Q: What does r2SCAN meta-GGA give for La₄PtSn (P2₁/m)?
A: The minimum La–Pt interatomic distance is 2.91 Å and the minimum La–Sn interatomic distance is 3.31 Å.

Q: What does r2SCAN+rVV10 give for C₁₅H₁₆N₂O₅ (P2₁)?
A: The minimum H–O interatomic distance is 0.99 Å, the minimum H–N interatomic distance is 1.03 Å, the minimum C–H interatomic distance is 1.08 Å, the minimum O–N interatomic distance is 1.23 Å, the minimum C–O interatomic distance is 1.25 Å and the dNN(C–C) is 1.38 Å.